Relaxed structures from a DFT study of AlH(CH3) adsorbed on Al-terminated Al3Ti(110) precovered with 10.0 Cl per nm²

They can include metastable forms and reference structures, such as a clean host or a free molecule. Learned potentials proposed many of the starting structures, and made any amorphous part.

A slab (Al67CCl14H4Ti18), relaxed in rev-vdW-DF2 with the first 48 atoms held:
104
Lattice="10.842 0 0 -2.7105 12.9145 0 0 0 27.5" pbc="T T F"
Al 1.355 2.152 6
Al 4.066 2.152 6
Al 6.776 2.152 6
Al 9.487 2.152 6
Al -1.355 6.457 6
Al 1.355 6.457 6
Al 4.066 6.457 6
Al 6.776 6.457 6
Al -1.355 10.762 6
Al 1.355 10.762 6
Al 4.066 10.762 6
Al 6.776 10.762 6
Al 0 0 7.355
Ti 2.711 0 7.355
Al 5.421 0 7.355
Ti 8.132 0 7.355
Ti 0 4.305 7.355
Al 2.71 4.305 7.355
Ti 5.421 4.305 7.355
Al 8.132 4.305 7.355
Al 0 8.61 7.355
Ti 2.711 8.61 7.355
Al 5.421 8.61 7.355
Ti 8.131 8.61 7.355
Al 1.355 2.152 8.71
Al 4.066 2.152 8.71
Al 6.776 2.152 8.71
Al 9.487 2.152 8.71
Al -1.355 6.457 8.71
Al 1.355 6.457 8.71
Al 4.066 6.457 8.71
Al 6.776 6.457 8.71
Al -1.355 10.762 8.71
Al 1.355 10.762 8.71
Al 4.066 10.762 8.71
Al 6.776 10.762 8.71
Ti 0 0 10.066
Al 2.711 0 10.066
Ti 5.421 0 10.066
Al 8.132 0 10.066
Al 0 4.305 10.066
Ti 2.71 4.305 10.066
Al 5.421 4.305 10.066
Ti 8.132 4.305 10.066
Ti 0 8.61 10.066
Al 2.711 8.61 10.066
Ti 5.421 8.61 10.066
Al 8.131 8.61 10.066
Al -1.394 10.752 11.336
Al 6.755 2.184 11.407
Al 1.361 6.444 11.385
Al 4.077 6.446 11.367
Al 6.77 6.475 11.424
Al 9.462 6.469 11.383
Al 6.783 10.753 11.418
Al 1.37 2.159 11.509
Al 4.066 2.172 11.462
Al 9.468 2.174 11.485
Al 1.332 10.738 11.496
Al 4.082 10.755 11.516
Al 5.433 0.045 12.793
Ti 8.158 0.043 12.776
Ti -0.014 4.348 12.759
Ti 5.407 4.32 12.79
Al 8.096 4.416 12.784
Al 2.698 4.466 12.81
Al 0.005 8.424 12.839
Ti 2.693 8.564 12.764
Al 5.421 8.552 12.808
Ti 8.134 8.608 12.788
Al -2.681 12.865 12.815
Ti 0.009 12.871 12.816
Al -0.989 10.651 13.835
Al 7.054 2.223 14.047
Al 3.388 2.186 14.106
Al -1.327 6.428 14.136
Al 4.035 6.58 14.073
Al 6.444 10.734 14.056
Al 1.36 6.431 14.225
Al 6.789 6.486 14.257
Al 9.415 1.202 14.801
Cl -0.101 3.14 14.816
Cl 2.545 9.862 14.909
Al 1.318 11.816 14.882
Al 4.37 12.176 14.955
Cl 5.251 3.253 15.177
Al 1.707 0.331 15.299
Cl 8.261 9.798 15.274
Cl 8.326 5.908 16.036
Cl 5.192 6.841 16.048
Cl 8.032 2.358 16.267
Cl 5.404 10.607 16.265
Cl 2.544 2.183 16.372
Cl 1.911 5.573 16.372
Cl -0.065 8.247 16.53
Cl 2.87 12.811 16.495
Cl 10.609 0.259 16.552
Cl -0.056 11.685 16.8
H 3.249 8.684 17.637
Al 1.203 7.152 17.984
C 2.756 8.215 18.503
H 0.324 6.269 18.966
H 3.511 7.611 19.03
H 2.454 9.026 19.187

A slab (Al67CCl14H4Ti18), relaxed in rev-vdW-DF2 with the first 48 atoms held:
104
Lattice="10.842 0 0 -2.7105 12.9145 0 0 0 27.5" pbc="T T F"
Al 1.355 2.152 6
Al 4.066 2.152 6
Al 6.776 2.152 6
Al 9.487 2.152 6
Al -1.355 6.457 6
Al 1.355 6.457 6
Al 4.066 6.457 6
Al 6.776 6.457 6
Al -1.355 10.762 6
Al 1.355 10.762 6
Al 4.066 10.762 6
Al 6.776 10.762 6
Al 0 0 7.355
Ti 2.711 0 7.355
Al 5.421 0 7.355
Ti 8.132 0 7.355
Ti 0 4.305 7.355
Al 2.71 4.305 7.355
Ti 5.421 4.305 7.355
Al 8.132 4.305 7.355
Al 0 8.61 7.355
Ti 2.711 8.61 7.355
Al 5.421 8.61 7.355
Ti 8.131 8.61 7.355
Al 1.355 2.152 8.71
Al 4.066 2.152 8.71
Al 6.776 2.152 8.71
Al 9.487 2.152 8.71
Al -1.355 6.457 8.71
Al 1.355 6.457 8.71
Al 4.066 6.457 8.71
Al 6.776 6.457 8.71
Al -1.355 10.762 8.71
Al 1.355 10.762 8.71
Al 4.066 10.762 8.71
Al 6.776 10.762 8.71
Ti 0 0 10.066
Al 2.711 0 10.066
Ti 5.421 0 10.066
Al 8.132 0 10.066
Al 0 4.305 10.066
Ti 2.71 4.305 10.066
Al 5.421 4.305 10.066
Ti 8.132 4.305 10.066
Ti 0 8.61 10.066
Al 2.711 8.61 10.066
Ti 5.421 8.61 10.066
Al 8.131 8.61 10.066
Al 4.085 2.17 11.401
Al 6.763 2.181 11.423
Al 4.06 6.43 11.44
Al 6.778 6.448 11.405
Al -1.349 6.498 11.364
Al 1.353 6.466 11.387
Al -1.373 10.745 11.417
Al 6.802 10.75 11.373
Al 1.379 2.174 11.486
Al 9.468 2.167 11.485
Al 1.327 10.753 11.502
Al 4.082 10.762 11.492
Ti -0.012 4.346 12.75
Ti 2.694 0.001 12.776
Ti 8.124 0.028 12.806
Al 5.414 0.082 12.797
Ti 5.403 4.325 12.81
Al 8.117 4.407 12.826
Al 2.686 4.463 12.786
Al -0.008 8.544 12.817
Al 5.41 8.535 12.814
Ti 2.704 8.575 12.756
Ti 8.111 8.6 12.803
Al 8.122 12.873 12.79
Al 6.416 10.772 13.92
Al 3.608 2.248 14
Al 7.099 2.189 14.067
Al 9.456 6.47 14.055
Al -1.073 10.706 14.067
Al 6.777 6.405 14.172
Al 1.366 6.532 14.224
Al 4.095 6.732 14.371
Cl -0.023 3.061 14.786
Cl 2.775 10.056 14.798
Al 9.366 1.03 14.914
Al 1.202 11.914 14.866
Al 1.56 0.839 14.957
Al 4.307 12.066 15.081
Cl 5.348 3.225 15.223
Cl 7.932 9.735 15.3
Cl 2.748 5.594 15.939
Cl -0.288 6.851 16.026
Cl -0.045 10.597 16.29
Cl 2.633 2.176 16.404
Cl 8.122 2.262 16.368
Cl 7.3 5.743 16.434
Cl 4.836 8.04 16.359
Cl -0.006 0.19 16.508
Cl 2.528 12.862 16.46
Cl 5.332 11.331 16.865
Al 5.947 6.859 17.956
H 7.685 8.726 18.259
H 4.987 5.74 18.536
C 7.068 8.115 18.937
H 6.457 8.806 19.539
H 7.747 7.59 19.626

A slab (Al67CCl14H4Ti18), relaxed in rev-vdW-DF2 with the first 48 atoms held:
104
Lattice="10.842 0 0 -2.7105 12.9145 0 0 0 27.5" pbc="T T F"
Al 1.355 2.152 6
Al 4.066 2.152 6
Al 6.776 2.152 6
Al 9.487 2.152 6
Al -1.355 6.457 6
Al 1.355 6.457 6
Al 4.066 6.457 6
Al 6.776 6.457 6
Al -1.355 10.762 6
Al 1.355 10.762 6
Al 4.066 10.762 6
Al 6.776 10.762 6
Al 0 0 7.355
Ti 2.711 0 7.355
Al 5.421 0 7.355
Ti 8.132 0 7.355
Ti 0 4.305 7.355
Al 2.71 4.305 7.355
Ti 5.421 4.305 7.355
Al 8.132 4.305 7.355
Al 0 8.61 7.355
Ti 2.711 8.61 7.355
Al 5.421 8.61 7.355
Ti 8.131 8.61 7.355
Al 1.355 2.152 8.71
Al 4.066 2.152 8.71
Al 6.776 2.152 8.71
Al 9.487 2.152 8.71
Al -1.355 6.457 8.71
Al 1.355 6.457 8.71
Al 4.066 6.457 8.71
Al 6.776 6.457 8.71
Al -1.355 10.762 8.71
Al 1.355 10.762 8.71
Al 4.066 10.762 8.71
Al 6.776 10.762 8.71
Ti 0 0 10.066
Al 2.711 0 10.066
Ti 5.421 0 10.066
Al 8.132 0 10.066
Al 0 4.305 10.066
Ti 2.71 4.305 10.066
Al 5.421 4.305 10.066
Ti 8.132 4.305 10.066
Ti 0 8.61 10.066
Al 2.711 8.61 10.066
Ti 5.421 8.61 10.066
Al 8.131 8.61 10.066
Al -1.375 10.766 11.338
Al 4.08 2.122 11.396
Al 6.777 2.113 11.387
Al 4.056 6.438 11.389
Al -1.355 6.472 11.445
Al 1.348 6.452 11.431
Al 6.779 6.486 11.4
Al 6.774 10.755 11.386
Al 9.491 2.141 11.484
Al 1.389 2.174 11.52
Al 4.078 10.749 11.479
Al 1.348 10.768 11.452
Ti 2.714 8.59 12.68
Al 0.01 8.664 12.67
Ti 8.126 8.65 12.749
Al 8.098 4.099 12.75
Al 2.812 4.259 12.792
Al 5.411 8.635 12.795
Al 8.134 12.812 12.757
Ti 0.038 12.884 12.787
Al 2.7 12.89 12.827
Ti 5.391 12.866 12.769
Ti 0 4.373 12.867
Ti 5.461 4.37 13.005
Al -1.06 10.782 13.905
H 6.861 4.864 14.041
Al 4.021 2.149 14.1
Al 6.799 2.052 14.095
Al 4.046 6.705 14.102
Al 6.776 6.734 14.135
Al 6.532 10.755 14.053
Al -1.352 6.982 14.221
Al 1.377 7.043 14.259
Cl 0.01 2.472 14.654
Cl 2.623 9.936 14.826
Al 9.185 0.841 14.931
Cl 9.275 4.846 14.916
Cl 1.579 4.858 14.891
Al 4.212 11.808 14.877
Al 1.64 0.809 14.981
Al 1.164 11.883 15.018
Cl 8.29 9.823 15.334
Al 5.259 4.816 15.872
Cl -0.012 7.479 16.104
Cl 7.925 2.193 16.304
Cl 5.426 10.502 16.3
Cl 2.896 2.101 16.378
Cl 6.939 6.543 16.417
Cl 10.773 0.097 16.51
Cl 3.753 6.61 16.454
Cl 2.868 12.744 16.477
Cl 0.094 11.121 16.787
H 5.414 2.749 17.487
C 5.331 3.838 17.579
H 4.419 4.066 18.152
H 6.196 4.205 18.151

A slab (Al67CCl14H4Ti18), relaxed in rev-vdW-DF2 with the first 48 atoms held:
104
Lattice="10.842 0 0 -2.7105 12.9145 0 0 0 27.5" pbc="T T F"
Al 1.355 2.152 6
Al 4.066 2.152 6
Al 6.776 2.152 6
Al 9.487 2.152 6
Al -1.355 6.457 6
Al 1.355 6.457 6
Al 4.066 6.457 6
Al 6.776 6.457 6
Al -1.355 10.762 6
Al 1.355 10.762 6
Al 4.066 10.762 6
Al 6.776 10.762 6
Al 0 0 7.355
Ti 2.711 0 7.355
Al 5.421 0 7.355
Ti 8.132 0 7.355
Ti 0 4.305 7.355
Al 2.71 4.305 7.355
Ti 5.421 4.305 7.355
Al 8.132 4.305 7.355
Al 0 8.61 7.355
Ti 2.711 8.61 7.355
Al 5.421 8.61 7.355
Ti 8.131 8.61 7.355
Al 1.355 2.152 8.71
Al 4.066 2.152 8.71
Al 6.776 2.152 8.71
Al 9.487 2.152 8.71
Al -1.355 6.457 8.71
Al 1.355 6.457 8.71
Al 4.066 6.457 8.71
Al 6.776 6.457 8.71
Al -1.355 10.762 8.71
Al 1.355 10.762 8.71
Al 4.066 10.762 8.71
Al 6.776 10.762 8.71
Ti 0 0 10.066
Al 2.711 0 10.066
Ti 5.421 0 10.066
Al 8.132 0 10.066
Al 0 4.305 10.066
Ti 2.71 4.305 10.066
Al 5.421 4.305 10.066
Ti 8.132 4.305 10.066
Ti 0 8.61 10.066
Al 2.711 8.61 10.066
Ti 5.421 8.61 10.066
Al 8.131 8.61 10.066
Al 4.104 2.158 11.343
Al 6.768 2.164 11.422
Al 4.079 6.441 11.394
Al 6.788 6.436 11.386
Al 1.34 6.469 11.365
Al 9.479 6.471 11.402
Al 6.791 10.727 11.411
Al 1.383 2.176 11.489
Al 9.469 2.159 11.503
Al -1.361 10.748 11.456
Al 4.082 10.742 11.488
Al 1.335 10.755 11.504
Ti 2.712 8.565 12.749
Ti 2.703 0.028 12.816
Al 5.388 0.05 12.818
Ti 0.005 4.34 12.758
Ti 5.403 4.312 12.8
Al 8.132 4.35 12.825
Al 2.7 4.488 12.85
Al 0.009 8.433 12.767
Al 5.452 8.492 12.823
Ti 8.149 8.597 12.79
Ti 5.392 12.883 12.773
Al 8.118 12.868 12.786
Al 3.669 2.256 13.845
Al 7.053 2.175 14.068
Al 1.381 6.442 14.139
Al 6.745 6.391 14.088
Al -0.64 10.681 14.091
Al 6.52 10.724 14.052
Al 9.494 6.336 14.239
Al 4.074 6.532 14.202
Cl 2.8 9.799 14.784
Al 4.155 11.729 14.802
Al 9.199 0.829 14.925
Al 1.402 1.035 14.903
Cl 0.113 2.984 14.874
Cl 8.31 9.659 15.168
Cl 5.239 3.116 15.289
Al 1.018 12.536 15.3
Cl 0.138 7.032 16.01
Cl 7.821 6.085 16.068
Cl 5.531 10.539 16.248
Cl 8.109 2.331 16.264
Cl 4.472 7.2 16.415
Cl 0.195 10.659 16.362
Cl 10.651 0.101 16.486
Cl 2.417 4.528 16.601
Cl 2.957 12.64 16.558
Cl 2.763 1.143 16.822
Al 3.831 5.531 17.97
H 5.139 4.644 18.156
H 2.125 7.168 18.964
C 2.939 6.55 19.375
H 3.638 7.22 19.898
H 2.497 5.882 20.131

A slab (Al67CCl14H4Ti18), relaxed in rev-vdW-DF2 with the first 48 atoms held:
104
Lattice="10.842 0 0 -2.7105 12.9145 0 0 0 27.5" pbc="T T F"
Al 1.355 2.152 6
Al 4.066 2.152 6
Al 6.776 2.152 6
Al 9.487 2.152 6
Al -1.355 6.457 6
Al 1.355 6.457 6
Al 4.066 6.457 6
Al 6.776 6.457 6
Al -1.355 10.762 6
Al 1.355 10.762 6
Al 4.066 10.762 6
Al 6.776 10.762 6
Al 0 0 7.355
Ti 2.711 0 7.355
Al 5.421 0 7.355
Ti 8.132 0 7.355
Ti 0 4.305 7.355
Al 2.71 4.305 7.355
Ti 5.421 4.305 7.355
Al 8.132 4.305 7.355
Al 0 8.61 7.355
Ti 2.711 8.61 7.355
Al 5.421 8.61 7.355
Ti 8.131 8.61 7.355
Al 1.355 2.152 8.71
Al 4.066 2.152 8.71
Al 6.776 2.152 8.71
Al 9.487 2.152 8.71
Al -1.355 6.457 8.71
Al 1.355 6.457 8.71
Al 4.066 6.457 8.71
Al 6.776 6.457 8.71
Al -1.355 10.762 8.71
Al 1.355 10.762 8.71
Al 4.066 10.762 8.71
Al 6.776 10.762 8.71
Ti 0 0 10.066
Al 2.711 0 10.066
Ti 5.421 0 10.066
Al 8.132 0 10.066
Al 0 4.305 10.066
Ti 2.71 4.305 10.066
Al 5.421 4.305 10.066
Ti 8.132 4.305 10.066
Ti 0 8.61 10.066
Al 2.711 8.61 10.066
Ti 5.421 8.61 10.066
Al 8.131 8.61 10.066
Al -1.383 10.769 11.337
Al 4.06 2.125 11.382
Al 6.769 2.133 11.394
Al 1.351 6.445 11.435
Al 4.054 6.433 11.385
Al -1.351 6.486 11.436
Al 6.78 6.475 11.405
Al 1.346 10.767 11.449
Al 6.767 10.752 11.386
Al 1.371 2.177 11.527
Al 9.46 2.17 11.514
Al 4.077 10.745 11.487
Al 8.035 4.268 12.74
Ti 2.71 8.582 12.683
Al 0.006 8.675 12.672
Al 8.104 12.818 12.75
Al 2.789 4.281 12.828
Al 5.408 8.619 12.803
Ti 8.114 8.658 12.752
Ti 0.008 12.873 12.779
Al 2.677 12.891 12.818
Ti 5.371 12.874 12.763
Ti -0.007 4.388 12.88
Ti 5.418 4.338 13.081
Al -1.091 10.78 13.907
Al 6.502 10.763 14.044
Al 3.913 2.082 14.076
Al 6.771 2.089 14.084
Al 4.028 6.681 14.092
Al 6.793 6.677 14.09
Al -1.354 7 14.218
Al 1.355 7.02 14.247
Cl -0.018 2.481 14.669
H 6.226 4.012 14.696
Cl 2.605 9.943 14.82
Al 9.154 0.85 14.917
Cl 9.194 4.835 14.871
Al 4.19 11.824 14.874
Al 1.586 0.779 14.977
Cl 1.525 4.873 14.975
Al 1.137 11.876 15.009
Cl 8.252 9.824 15.33
Al 5.268 4.968 15.964
Cl -0.069 7.481 16.109
Cl 7.864 2.203 16.284
Cl 5.395 10.522 16.305
Cl 2.85 2.061 16.375
Cl 6.967 6.55 16.432
Cl 10.722 0.093 16.512
Cl 3.762 6.729 16.468
Cl 2.827 12.748 16.468
Cl 0.058 11.115 16.775
H 5.349 2.814 17.454
C 5.199 3.891 17.599
H 4.238 4.04 18.112
H 5.999 4.258 18.263

A slab (Al66Cl14Ti18), relaxed in rev-vdW-DF2 with the first 48 atoms held:
98
Lattice="10.842 0 0 -2.7105 12.9145 0 0 0 27.5" pbc="T T F"
Al 1.355 2.152 6
Al 4.066 2.152 6
Al 6.776 2.152 6
Al 9.487 2.152 6
Al -1.355 6.457 6
Al 1.355 6.457 6
Al 4.066 6.457 6
Al 6.776 6.457 6
Al -1.355 10.762 6
Al 1.355 10.762 6
Al 4.066 10.762 6
Al 6.776 10.762 6
Al 0 0 7.355
Ti 2.711 0 7.355
Al 5.421 0 7.355
Ti 8.132 0 7.355
Ti 0 4.305 7.355
Al 2.71 4.305 7.355
Ti 5.421 4.305 7.355
Al 8.132 4.305 7.355
Al 0 8.61 7.355
Ti 2.711 8.61 7.355
Al 5.421 8.61 7.355
Ti 8.131 8.61 7.355
Al 1.355 2.152 8.71
Al 4.066 2.152 8.71
Al 6.776 2.152 8.71
Al 9.487 2.152 8.71
Al -1.355 6.457 8.71
Al 1.355 6.457 8.71
Al 4.066 6.457 8.71
Al 6.776 6.457 8.71
Al -1.355 10.762 8.71
Al 1.355 10.762 8.71
Al 4.066 10.762 8.71
Al 6.776 10.762 8.71
Ti 0 0 10.066
Al 2.711 0 10.066
Ti 5.421 0 10.066
Al 8.132 0 10.066
Al 0 4.305 10.066
Ti 2.71 4.305 10.066
Al 5.421 4.305 10.066
Ti 8.132 4.305 10.066
Ti 0 8.61 10.066
Al 2.711 8.61 10.066
Ti 5.421 8.61 10.066
Al 8.131 8.61 10.066
Al 6.813 10.752 11.332
Al 4.088 2.181 11.402
Al 4.067 6.433 11.41
Al 6.79 6.444 11.433
Al -1.349 6.488 11.423
Al 1.364 6.46 11.407
Al -1.367 10.758 11.424
Al 9.472 2.146 11.501
Al 1.369 2.18 11.474
Al 6.765 2.152 11.467
Al 4.079 10.744 11.476
Al 1.337 10.757 11.507
Al 5.427 8.488 12.74
Al 5.394 0.017 12.802
Ti 2.669 0.06 12.784
Ti 0.011 4.335 12.798
Ti 5.438 4.327 12.802
Al 2.731 4.393 12.772
Al 8.156 4.364 12.761
Al 0.021 8.567 12.796
Ti 2.733 8.588 12.788
Ti 8.141 8.597 12.792
Ti 5.402 12.843 12.823
Al 8.096 12.871 12.824
Al 6.461 10.641 13.841
Al 3.76 2.243 14.027
Al 7.427 2.157 14.119
Al -0.97 10.72 14.063
Al 9.484 6.432 14.242
Al 1.377 6.529 14.211
Al 4.095 6.502 14.239
Al 6.788 6.467 14.283
Al 1.381 1.238 14.813
Cl 0.087 3.219 14.899
Al 4.075 11.713 14.85
Cl 2.924 9.725 14.987
Al 1.003 12.316 15.006
Cl 5.55 3.205 15.192
Al 9.085 0.266 15.308
Cl 8.016 9.728 15.285
Cl 8.104 5.527 15.983
Cl 2.755 5.656 15.956
Cl -0.031 7.283 15.983
Cl 5.475 7.454 15.973
Cl 2.78 2.236 16.346
Cl 0.022 10.714 16.298
Cl 8.255 2.099 16.404
Cl 0.176 0.226 16.542
Cl 2.607 12.792 16.494
Cl 5.469 11.504 16.767
